| crystal | space group | case | theory | remark | result |
|---|---|---|---|---|---|
| Hf3CuZn8 intermetallic | Cm | neutral nitrogen interstitial, 36-atom supercell | PBEsol | - | density of states within about 0.4 eV of the Fermi energy 0.514 states/eV per atom |
| HfZrIr4 intermetallic | F-43m | - | HSE06 | - | density of states within about 0.4 eV of the Fermi energy 0.768 states/eV per atom; polycrystalline shear modulus in the Voigt-Reuss-Hill approximation 143.0 GPa; aggregate Young's modulus Y (VRH) 366.1 GPa; second-order elastic constant C11 430.8 GPa; second-order elastic constant C12 201.3 GPa; second-order elastic constant C44 165.6 GPa |
| tantalum niobium molybdenum carbide (TaNbMo2C2) | P3m1 | scandium incorporated on the tantalum sublattice, substitution level 1/4 | HSE06 | - | density of states within about 0.4 eV of the Fermi energy 0.285 states/eV per atom |
| scandium rhodium platinum boride (Sc2Rh4Pt2B) | I4/mmm | aluminum incorporated on the boron sublattice, substitution level 1/4 | HSE06 | - | density of states within about 0.4 eV of the Fermi energy 0.544 states/eV per atom |
| vanadium boride (VB3) | C2/m | - | PBEsol | - | density of states within about 0.4 eV of the Fermi energy 0.180 states/eV per atom |
| CaMgCu intermetallic | P31m | - | r²SCAN | - | density of states within about 0.4 eV of the Fermi energy 0.574 states/eV per atom |
| lanthanum scandium oxide (La3ScO) | R-3m | - | SG4 | - | density of states within about 0.4 eV of the Fermi energy 1.053 states/eV per atom |
| Ta2Nb4As3P3 | Imm2 | neutral vacancy on the arsenic sublattice (site 1 of 3), 48-atom supercell | r²SCAN | - | density of states within about 0.4 eV of the Fermi energy 0.283 states/eV per atom |
| Co2AlSi2 | P-3m1 | Cu substituting for Al, 1 in 6 | r2SCAN+rVV10 | - | density of states within about 0.4 eV of the Fermi energy 0.362 states/eV per atom |
| Sr5Zn6 | Cmmm | neutral Zn vacancy (site 3 of 3), 33-atom cell | MS1 | - | density of states within about 0.4 eV of the Fermi energy 0.823 states/eV per atom |
| α′-Ag3In | - | - | r2SCAN+D3(BJ)-ATM | doubtful | density of states within about 0.4 eV of the Fermi energy 0.305 states/eV per atom |
| CaAgZnSi2 | I-4m2 | neutral Ag interstitial, 25-atom cell | r2SCAN-L | - | density of states within about 0.4 eV of the Fermi energy 0.176 states/eV per atom |
| nickel germanide (Ni2Ge) | P63/mmc | molybdenum incorporated on the germanium sublattice, 25% Mo doping | MGGAC | - | density of states within about 0.4 eV of the Fermi energy 0.696 states/eV per atom |
| La4B2N5 | C2/m | neutral La vacancy (10-fold site), 33-atom cell | PBEsol | - | density of states within about 0.4 eV of the Fermi energy 0.154 states/eV per atom |
| BaMg6Al2 intermetallic | P4/mmm | gold incorporated on the magnesium sublattice (14-fold site), 8.33% Au doping | BLYP | - | density of states within about 0.4 eV of the Fermi energy 0.471 states/eV per atom |
| Ti2IrRh5 intermetallic | I4/mmm | - | r²SCAN | - | density of states within about 0.4 eV of the Fermi energy 0.823 states/eV per atom; TiIr3–TiRh3 mixing energy (Pm-3m endmembers as reference) -3.157 meV/atom |
| Hf2PtAl2 intermetallic | P4/mbm | - | PBEsol | - | density of states within about 0.4 eV of the Fermi energy 0.411 states/eV per atom |
| Ti4Nb4Mo7Pb intermetallic | Immm | short dopant–dopant distance | r2SCAN+SOC | - | density of states within about 0.4 eV of the Fermi energy 0.938 states/eV per atom |
| La2Cu2GeSn | P-6m2 | neutral vacancy on the lanthanum sublattice, 24-atom supercell | r²SCAN | doubtful | density of states within about 0.4 eV of the Fermi energy 0.546 states/eV per atom |
| indium aluminum antimonide (In2AlSb3) | P1 | - | MS-PBEl | - | density of states within about 0.4 eV of the Fermi energy 0.384 states/eV per atom |
| silver indium antimonide (Ag6InSb) | P-6m2 | - | PBEsol | - | density of states within about 0.4 eV of the Fermi energy 0.292 states/eV per atom |
| hafnium tantalum carbide (HfTa3C4) | Cmmm | neutral vacancy on the tantalum sublattice (site 2 of 2), 32-atom supercell | LAK | - | density of states within about 0.4 eV of the Fermi energy 0.214 states/eV per atom |
| Ge5Si5C2 | P1 | - | HSE06 | - | density of states within about 0.4 eV of the Fermi energy 0.065 states/eV per atom |
| MgGa5 intermetallic | R32 | - | OFR2 | doubtful | density of states within about 0.4 eV of the Fermi energy 0.350 states/eV per atom |